Simulation summary

crystal	case	functional	remark	min. S-H bond distance [Å]	length of the longest sulfur–hydrogen bond [Å]	H···S distance as donor D in D–H···S [Å]
zinc-blende ZnS(110) with one H2S per top-layer Zn, one third dissociated to SH + H	surface S atom (bonded to 2 H; donating an H bond to S; 1.6 Å above the adsorbate-free surface's top heavy atom) beside reacted aniline (bonded to the surface, from which H2S came loose), coverage 0.82 per nm²	r²SCAN+rVV10	the surface is metastable, as it has a lower form; other products may be lower	1.34	1.35	2.61